Simulation summary

According to PET-OMat-S (machine-learned potential), Ga5NAs4 [R3m] has an incompressibility of 66 GPa.